First-principles data

| formula | case | method | remark | result |
|---|---|---|---|---|
| the reaction BH3* → BH2* + H* on Ru(0001) precovered with 5.9 Cl per nm² | 1.02 nm² cell | harmonic transition-state theory on optB88-vdW//rev-vdW-DF2 | the same calculation in rev-vdW-DF2 missed its lab check on clean surfaces' barriers | base-10 logarithm of the forward reaction rate constant in s⁻¹ at 200 °C 11.9; base-10 logarithm of the forward reaction rate constant in s⁻¹ at 300 °C 12.2; base-10 logarithm of the forward reaction rate constant in s⁻¹ at 400 °C 12.5; 300 °C reverse rate constant per site at unit coverages, log10(k/s⁻¹) 9.7 |
| the reaction BH2OH* → BHOH* + H* on Mo(111) | - | harmonic transition-state theory on r2SCAN+rVV10//rev-vdW-DF2 | the same calculation in rev-vdW-DF2 missed its lab check on barriers | base-10 logarithm of the forward reaction rate constant in s⁻¹ at 200 °C 12.2; base-10 logarithm of the forward reaction rate constant in s⁻¹ at 300 °C 12.4; base-10 logarithm of the forward reaction rate constant in s⁻¹ at 400 °C 12.5; 300 °C reverse rate constant per site at unit coverages, log10(k/s⁻¹) 8.8; reactive sticking coefficient at 300 °C (log10) 0.0 |
| dissociation of adsorbed NHN into adsorbed N₂ and H on Rh(211) | - | harmonic transition-state theory on optB88-vdW//rev-vdW-DF2 | the same calculation in rev-vdW-DF2 missed its lab check on barriers; the barrier may be far too high, as the path may not begin at the reactant's lowest pose | base-10 logarithm of the forward reaction rate constant in s⁻¹ at 200 °C 7.0; base-10 logarithm of the forward reaction rate constant in s⁻¹ at 300 °C 8.3; base-10 logarithm of the forward reaction rate constant in s⁻¹ at 400 °C 9.2; 300 °C reverse rate constant per site at unit coverages, log10(k/s⁻¹) -1.0 |
| reaction Ir(C2H4)2(Cp)* + O* → Ir(cyclo[CCHCHCHCH])(C2H4)2* + OH* on Ir(211) | - | harmonic transition-state theory on optB88-vdW//rev-vdW-DF2 | the same calculation in rev-vdW-DF2 missed its lab check on barriers | common logarithm of the rate constant of the forward reaction in s⁻¹ per site, at 200 °C and unit coverages 3.9; common logarithm of the rate constant of the forward reaction in s⁻¹ per site, at 300 °C and unit coverages 5.7; common logarithm of the rate constant of the forward reaction in s⁻¹ per site, at 400 °C and unit coverages 6.9; 300 °C reverse rate constant per site at unit coverages, log10(k/s⁻¹) -10.3 |